DFT (PBEsol) predicts that NiAl (CsCl prototype), Σ5 (310)[001] symmetric tilt GB, Sn on Ni site (one segregated atom for every 0.78 nm² of boundary) (remark: not checked against measurements) has a segregation energy from a substitutional site in bulk NiAl (negative if bound) (most stable site) of -1.79 eV.